According to r2SCAN+rVV10, a neutral Se vacancy (site 2 of 2) in Ag2NiCr2Se6 (space group C2/m) (33-atom cell, from the pure elements) (remark: doubtful: it includes the strain energy of another functional's geometry) has a defect formation energy of 2.04 eV. At the r2SCAN level, a Pd substitutional on Si (Pd_Si) (site 1 of 4) in 8H-CSi (3.12% Pd-doped) shows a lattice constant a of 3.085 Å, a lattice constant c of 20.23 Å, a mean distance from the doped site to its 4 nearest neighbours of 2.067 Å and a change in volume per atom of 0.947 %. According to r2SCAN, MnFeRh4Al2 (space group P4/mmm) has a density of states within about 0.4 eV of the Fermi level of 0.187 states/eV per atom, a spin polarisation near the Fermi level of 50.86 % and a largest spin moment on one atom of 3.925 μB. According to BEEF-vdW, the Ge₂IrLaMg (100) surface (space group I-4m2) (d_slab = 10.4 Å) has a density of states within about 0.2 eV of the Fermi level of 0.582 states/eV per atom. At the HSE06 level, CdMgSSe (space group Cm) shows a lattice constant a of 13.86 Å, a lattice constant b of 4.185 Å and a lattice constant c of 11.80 Å. According to LDA (VWN), HfSbY (space group P4/nmm) has a density of states within about 0.2 eV of the Fermi level of 0.842 states/eV per atom. At the LDA level, Ga3B15P16O2 (space group P3) (far pair) shows a density of states within about 0.4 eV of the Fermi level of 0.105 states/eV per atom. According to MACE-MPA-0 (machine-learned potential), the Nb₉Ta (110) surface (space group P4/mmm) (d_slab = 4.6 Å) has a surface energy of 2.03 J/m2. According to HSE06, the CaGe₆Mn₄ (001) surface (space group I-42m) (d_slab = 13.1 Å) has a net moment of 1.05 μB/atom. At the r2SCAN+rVV10 level, Ge₂N₂O (space group Cmc2₁) shows a calculated widest gap near the Fermi level of 3.399 eV and a calculated gap between filled and empty levels of 3.399 eV. At the r2SCAN level, Hf₂Rh₄ScZn (space group R-3m) shows an energy of formation of -0.94 eV/atom. According to LDA, CdI2-type S₂Si has a mean electron mass of 0.35 m_e. At the PBEsol level, the (110) surface of HfCrFeAl (space group F-43m) (6.5 Å film) shows a net moment of 0.96 μB/atom. At the r2SCAN+rVV10+SOC level, an In substitutional on Al (In_Al) in AlCo₂Si₂ (space group P-3m1) (site fraction 1/9) shows a substitution energy of 2.13 eV. At the PBEsol level, the neutral Nb vacancy (V_Nb) in GeNbPt (space group P-6m2) (36 atoms per supercell, pure elements as reference) shows a defect formation energy of 0.74 eV. According to rev-vdW-DF2, a sheet of BaSeS (space group Cmcm) (1 layer) has a calculated smallest direct gap of 1.732 eV. At the HSE06 level, a P substitutional on S (P_S) (site 1 of 3) in Pb₅S₃Se₃Sn (space group Pmm2) (site fraction 1/12) (remark: doubtful) shows a substitution energy of 1.80 eV. According to PET-MAD-S 1.6 (machine-learned potential), NiO₁₀PdRa₂Sr₄ (space group C2/m) has an elastic Debye temperature of 379.3 K. According to PBEsol, As₉Cs₂Mg₁₂Rb (space group Cmmm) has an energy of formation of -0.65 eV/atom. According to HSE06+D3(BJ), Zn substituting for Se (site 2 of 2) in γ-GaSe (space group R3m) (1 in 14) has a calculated gap between filled and empty levels of 0.770 eV, a net spin moment of the cell of 2 μB and a largest spin moment on one atom of 0.221 μB. At the PBEsol level, MgNiO₃ (space group R-3) shows a lowest optical phonon at the zone centre (negative if imaginary) of 268.5 cm⁻¹. At the PET-OMAD-S (machine-learned potential) level, a Bi substitutional on Sn (Bi_Sn) in Sn₂Sr (space group P-3m1) (site fraction 1/18) shows a substitution energy of 0.33 eV. According to PBEsol, the (100) surface of VPd5Au2 (space group I4/mmm) (3.9 Å film) has a work function of 5.05 eV. According to r2SCAN+rVV10, the Al₂TiV (110) surface (space group P4/mmm) (d_slab = 7.7 Å) has a work function of 4.23 eV.